We ran r²SCAN+rVV10 on a magnesium substitutional on silver (next to 12 Ag) in NiAg₇ (Fm-3m, cubic) (1 in 28) and found that its substitution energy E_sub is -0.50 eV.
When a vanadium substitutional on cobalt in D019 WCo₃ (1 in 18) is calculated with DFT (r2SCAN), the electronic DOS in a window of about ±0.4 eV centered on the Fermi energy is 0.620 states/eV per atom, the spin polarization near EF is 0.68 % and the highest spin magnetic moment among all atomic sites is 1.032 Bohr magnetons.
We ran MACE-MPA-0 (machine-learned potential) on MgNi₆P₄ (P-6m2, hexagonal) and found that its heat of formation is -0.53 eV/atom.
We ran SCAN on a (110)-oriented chalcopyrite silver indium diselenide surface (8.6 Å film) and found that its EA is 4.50 eV.
We ran r²SCAN+SOC on a niobium substitutional on titanium in NiTi (Pnma, orthorhombic) (1 in 16) (remark: doubtful: it includes the strain energy of another functional's geometry) and found that its substitution energy E_sub is 0.62 eV.
When ordered Zr₀.₅Ti₁.₅B (Cm, monoclinic) is calculated with optB88-vdW, the cell volume per atom is 14.0 A^3/atom.
When the (100) surface of Sm2Fe2O3Se2 (I4/mmm) (3.9 Å film) is calculated with DFT (PBEsol), the surface energy per unit area is 0.73 J/m^2.
We ran DFT (r2SCAN) on a (0001)-oriented A-type terbium sesquioxide surface (11.5 Å film) (remark: doubtful: the cells may be in different spin or electronic states, so their differences needn't come from the stated change) and found that its work function Φ is 3.47 eV. In experiments on Tb2O3 (Ia-3), the work function is 2.1 eV (apparent, from Richardson plot, thermionic emission).